Calculated properties

PET-MAD-S 1.6 (machine-learned potential) run on Ag2ZnSiO4 (Pc), +0.5% uniaxial strain along [001] finished: energy relative to the unstrained cell = 0.070 meV/atom, uniaxial stress, positive in tension = 0.324 GPa
DFT-LDA run on NaCaLuF6 (P3, no. 143) finished: formation energy = -4.03 eV/atom
r2SCAN+D3(BJ) run on BiSb3Se6 (Pm) finished: volume = 27.7 Å³/atom
HSE06 hybrid DFT run on ordered Ba0.5Ca0.5AuBi (P-3m1, no. 164) finished: lowest optical phonon at the zone centre (negative if imaginary) = 27.27 cm⁻¹
HLE17 run on Ag3TaSSe3 (R3m, no. 160) finished: calculated band gap = 1.93 eV
r2SCAN meta-GGA run on TiNi6Si4 (P-6m2) finished: resistivity from phonons at 300 K (in the basal plane) = 64.82 μΩ cm, resistivity from phonons at 300 K (along c) = 37.66 μΩ cm, electron-phonon coupling constant λ = 0.301, electrons' mean free path at 300 K = 4.398 nm
rVV10 run on C2FNO (P-1, no. 2) (remark: doubtful) finished: hole mass (harmonic mean over directions) = 7.373 m_e
r2SCAN meta-GGA run on K5AuBr4 (C2/m, no. 12) (remark: doubtful) finished: electron effective mass = 0.90 m_e